Compound  Case  Method  Remark  Result
the reaction CH2C(O)N* → CH2CN* + O* on Cu(111)  -  harmonic transition-state theory on RPBE//rev-vdW-DF2  -  lg(k_fwd/s⁻¹) at 200 °C 3.8; lg(k_fwd/s⁻¹) at 300 °C 5.5; lg(k_fwd/s⁻¹) at 400 °C 6.7; log10(k_rev/s⁻¹) at 300 °C, per site at unit coverages 3.9
reaction Ni(dmap)2* → Ni(dmap)* + dmap* on Ni-terminated δ-Ni2Si(100) (axes b < a < c)  dmap: 1-dimethylamino-2-propoxide  harmonic transition-state theory on RPBE//rev-vdW-DF2  DFT didn't follow the whole path  lg(k_fwd/s⁻¹) at 200 °C 8.4; lg(k_fwd/s⁻¹) at 300 °C 9.3; lg(k_fwd/s⁻¹) at 400 °C 10.0; log10(k_rev/s⁻¹) at 300 °C, per site at unit coverages -6.8; log10 of the reaction probability per gas-surface collision at 300 °C -6.6
CH3CH2CH2CH(a) → CH3CH2CH2C(a) + H(a) on the Si-terminated (111) face of TiSi2, Strukturbericht C54  -  harmonic transition-state theory on r2SCAN+rVV10//rev-vdW-DF2  the same calculation in rev-vdW-DF2 missed its lab check on barriers  lg(k_fwd/s⁻¹) at 200 °C 7.8; lg(k_fwd/s⁻¹) at 300 °C 8.8; lg(k_fwd/s⁻¹) at 400 °C 9.5; log10(k_rev/s⁻¹) at 300 °C, per site at unit coverages 8.3
cyclo[CH2CH2CH2CH2CH2CH2]* + * → cyclo[CH2CH2CH2CH2CH2CH]* + H* on TiN(100) (N/Ti-terminated)  -  harmonic transition-state theory on r2SCAN+rVV10//rev-vdW-DF2  the same calculation in rev-vdW-DF2 missed its lab check on barriers  lg(k_fwd/s⁻¹) at 200 °C -2.7; lg(k_fwd/s⁻¹) at 300 °C -0.3; lg(k_fwd/s⁻¹) at 400 °C 1.5; log10(k_rev/s⁻¹) at 300 °C, per site at unit coverages 6.4; log10 of the reaction probability per gas-surface collision at 300 °C -10.8
RuCl4* + AlH3* → AlH3Cl* + RuCl3* on RuAl(100) (Al termination)  -  harmonic transition-state theory on RPBE//rev-vdW-DF2  -  200 °C forward rate constant per site at unit coverages, log10(k/s⁻¹) 4.8; 300 °C forward rate constant per site at unit coverages, log10(k/s⁻¹) 6.2; 400 °C forward rate constant per site at unit coverages, log10(k/s⁻¹) 7.3
the reaction Si2H6* → 2 SiH3* on Si-terminated NbSi2(10-12)  -  harmonic transition-state theory on optB88-vdW//rev-vdW-DF2  the same calculation in rev-vdW-DF2 missed its lab check on barriers; it probably has a faster way to split; the saddle is mainly another motion than the bond's breaking  lg(k_fwd/s⁻¹) at 200 °C 9.4; lg(k_fwd/s⁻¹) at 300 °C 9.9; lg(k_fwd/s⁻¹) at 400 °C 10.3; log10(k_rev/s⁻¹) at 300 °C, per site at unit coverages 2.2; log10 of the reaction probability per gas-surface collision at 300 °C -0.1
the reaction Me-amd* + HI* → HMe-amd* + I* on Ir(111)  HMe-amd: N,N'-dimethylacetamidine, Me-amd: N,N'-dimethylacetamidinate  harmonic transition-state theory on RPBE//rev-vdW-DF2  -  200 °C forward rate constant per site at unit coverages, log10(k/s⁻¹) 6.7; 300 °C forward rate constant per site at unit coverages, log10(k/s⁻¹) 7.5; 400 °C forward rate constant per site at unit coverages, log10(k/s⁻¹) 8.2; log10(k_rev/s⁻¹) at 300 °C, per site at unit coverages 0.9
cleavage of H from the cyclic adsorbate cyclo[C(C(C)(CH2))CCHC(CH3)(O)CHCH]*, leaving cyclo[C(C(C)(CH2))CCC(CH3)(O)CHCH]* and H*, on Ru(10-11)  -  harmonic transition-state theory on RPBE//rev-vdW-DF2  -  lg(k_fwd/s⁻¹) at 200 °C 7.9; lg(k_fwd/s⁻¹) at 300 °C 8.9; lg(k_fwd/s⁻¹) at 400 °C 9.6; log10(k_rev/s⁻¹) at 300 °C, per site at unit coverages 7.1
reaction chain-C6* → CCCCC* + C* on Ni/Si-terminated NiSi(111)  chain-C6: a chain of bare carbon atoms  harmonic transition-state theory on rev-vdW-DF2  this method missed its lab check on barriers; the surface itself rearranges  lg(k_fwd/s⁻¹) at 200 °C -4.8; lg(k_fwd/s⁻¹) at 300 °C -1.4; lg(k_fwd/s⁻¹) at 400 °C 1.0; log10(k_rev/s⁻¹) at 300 °C, per site at unit coverages -0.6
loss of one I atom from adsorbed SiI(CH3)3 to the Mo(110) surface, leaving Si(CH3)3* and I*  -  harmonic transition-state theory on RPBE//rev-vdW-DF2  -  lg(k_fwd/s⁻¹) at 200 °C 9.1; lg(k_fwd/s⁻¹) at 300 °C 9.7; lg(k_fwd/s⁻¹) at 400 °C 10.1; log10(k_rev/s⁻¹) at 300 °C, per site at unit coverages -0.6; log10 of the reaction probability per gas-surface collision at 300 °C -5.8
CCHCHCHCHC* + O* → CCHCHCCHC* + OH* on Rh(111)  -  harmonic transition-state theory on rev-vdW-DF2  this method missed its lab check on barriers  200 °C forward rate constant per site at unit coverages, log10(k/s⁻¹) 0.7; 300 °C forward rate constant per site at unit coverages, log10(k/s⁻¹) 3.0; 400 °C forward rate constant per site at unit coverages, log10(k/s⁻¹) 4.6; log10(k_rev/s⁻¹) at 300 °C, per site at unit coverages 5.8
reaction 2 NH2* → NH3* + NH* on N-terminated ε-TaN(10-11)  -  harmonic transition-state theory on RPBE//rev-vdW-DF2  -  200 °C forward rate constant per site at unit coverages, log10(k/s⁻¹) -0.4; 300 °C forward rate constant per site at unit coverages, log10(k/s⁻¹) 2.0; 400 °C forward rate constant per site at unit coverages, log10(k/s⁻¹) 3.6; log10(k_rev/s⁻¹) at 300 °C, per site at unit coverages 5.1